Formula & System & Functional & Result \\
\hline
CH$_3$CH(CH$_3$)OH(ads) → CH$_3$CH(CH$_2$)OH(ads) + H(ads) on Ru(0001) with 1.3 nm⁻² of preadsorbed 2,4-dimethylpentadienyl & 1.59 nm² cell, dmpd: 2,4-dimethylpentadienyl & rev-vdW-DF2 & C-H bond length in the transition state (breaking bond) 1.53 Å; imaginary frequency of the transition state (magnitude, rigid slab) 1001 cm⁻¹; total net Bader charge of the adsorbed species in the TS geometry -0.20 e; ZPE correction to the forward barrier -0.17 eV \\
Ir(acac)(CO)$_2$* → Ir(CH$_3$C(O)CC(CH$_3$)O)(CO)$_2$* + H* on Ir(211) with a CH$_3$ precoverage of 6.6 per nm² & 1.82 nm² cell, acac: acetylacetonate & rev-vdW-DF2 & C-H bond length in the transition state (breaking bond) 1.38 Å; imaginary frequency of the transition state (magnitude, rigid slab) 358 cm⁻¹; total net Bader charge of the adsorbed species in the TS geometry -0.45 e \\